Computed values

| compound | space group | method | result |
|---|---|---|---|
| TaNiCu2O6 | P1 | r2SCAN+U | net magnetic moment 0.10 μB per atom |
| Ir4Ca2GeP3 | P-4m2 | r2SCAN meta-GGA | states at the Fermi level per eV per atom of its element (Ca 3d) 0.23; states at the Fermi level per eV per atom of its element (Ir 5d) 0.30; states at the Fermi level per eV per atom of its element (Ge 4s) 0.033; states at the Fermi level per eV per atom of its element (Ge 4p) 0.34; states at the Fermi level per eV per atom of its element (P 3p) 0.20 |
| Zn4Au3PdBa2 | P-4m2 | r2SCAN meta-GGA | quadrupole coupling size (Pd) 118 MHz; highest NQR line (Pd) 35.3 MHz |
| Cr9(PO4)8 | P-1 | r2SCAN+U | volume 12.1 Å³ per atom |
| CuVP2S6 | P1 | r2SCAN+rVV10 | magnetisation 0.12 T |
| CaRb6O4 | P6_3mc | r2SCAN meta-GGA | mean Bader charge (Rb) 0.77 e; mean Bader charge (Ca) 1.46 e; mean Bader charge (O) -1.52 e |
| Mg5Ga4Sn | P4/mmm | r2SCAN meta-GGA | states at Fermi level with spin-orbit coupling 0.34 per eV per atom |
| Ag2HgSiTe3Se | Cm | r2SCAN+rVV10 shifted to the HSE06 gap | refractive index at long wavelengths 3.12; electronic permittivity 9.76; refractive index at 589 nm 3.44; birefringence at long wavelengths 0.410; birefringence at 589 nm 0.171; onset of direct absorption at 1 per μm 0.99 eV |